Computed values

| Formula | System | Functional | Remark | Result |
|---|---|---|---|---|
| As dangling bond (backed by two Ga and one Al) with added OH near the interface of Al2O3 on As-terminated GaAs(001) | 1.0 Å into the GaAs from interface 2, the lower As-terminated (001) face of GaAs against Al2O3 | HISS | one site in one model; the site was built around H, so may be tight; a lower structure may be missing; the passivant also bonds to other atoms; not checked against measurements | ΔE_rxn for passivation against O2 and H2 molecules at a mid-gap E_F of GaAs (negative exothermic) -2.91 eV; H2O-based passivation reaction energy with 1/2 H2 by-product (negative if exothermic), Fermi energy at mid-gap of GaAs -0.16 eV |
| regular Si-Si bond with added OH near the interface of SiO2 on Si0.75Ge0.25(001) strained to Si | 1.6 Å into the Si0.75Ge0.25 from interface 1 | HISS | one site in one model; a lower structure may be missing; not checked against measurements | ΔE_rxn for passivation against O2 and H2 molecules at a mid-gap E_F of Si0.75Ge0.25 (negative exothermic) -2.93 eV; H2O-based passivation reaction energy with 1/2 H2 by-product (negative if exothermic), Fermi energy at mid-gap of Si0.75Ge0.25 -0.17 eV |